According to r²SCAN, the (01-1) surface of BaSc2(SeO3)4 (space group P-1) (remark: perhaps lowered by a distortion) has a surface energy of 0.5 J/m². At the r²SCAN level, TmCuPb(10-11) surface (space group P6_3mc) shows a surface energy of 1.3 J/m². At the r²SCAN+rVV10 level, Sc3AsTe3(411) surface (space group I4_132) shows a surface energy of 0.8 J/m². According to r²SCAN, Mg3Au2Zn(010) surface (space group Cmmm) has a surface energy of 0.9 J/m². According to r²SCAN, MnFe8(101) surface (space group I4/mmm) has a surface energy of 2.4 J/m². At the r²SCAN+rVV10 level, CuHg2Te3(100) surface (space group Imm2) shows a surface energy of 0.4 J/m². At the r²SCAN level, Ge2BP(001) surface (space group I-42d) shows a surface energy of 1.3 J/m². According to r²SCAN+rVV10, LiGdTe2(0001) surface (space group R-3m) has a surface energy of 0.3 J/m². According to r²SCAN+rVV10, CuSn15Te16(13-41) surface (space group R3m) has a surface energy of 0.4 J/m². At the r²SCAN level, the (01-12) surface of Zr5Al2C3 (space group R-3m) shows a surface energy of 1.8 J/m². At the r²SCAN level, PdAuPb(001) surface (space group Cmcm) shows a surface energy of 0.7 J/m². According to r²SCAN, the (100) surface of La2MgGeO6 (space group P21/c) has a surface energy of 1.4 J/m². At the r²SCAN+D4 level, Y3N2(01-18) surface (space group R-3m) shows a surface energy of 1.2 J/m². According to r²SCAN+rVV10, the (110) surface of vysotskite (PdS) (space group P42/m) has a surface energy of 1.2 J/m². At the r²SCAN level, Y3Pt4Si4(011) surface (space group Immm) shows a surface energy of 1.5 J/m². According to r²SCAN, RbCeTe2(10-17) surface (space group R-3m) has a surface energy of 0.3 J/m².